| Crystal | Symmetry | System | Functional | E_coh [eV/atom] | experimental value |
|---|---|---|---|---|---|
| AlAsCsH | No. 156 | - | AFQMC | 2.979 | - |
| ordered Mg₀.₅Zn₀.₅O | No. 156 | superlattice, 1/1 stacking | AFQMC | 4.453 | - |
| ordered Mg₀.₅Cd₀.₅Te | No. 164 | superlattice, 1/1 stacking | AFQMC | 2.558 | - |
| wurtzite ZnS | P63mc | - | AFQMC | 3.225 | ZnS (sphalerite, F-43m): cohesive energy 3.17 eV per atom |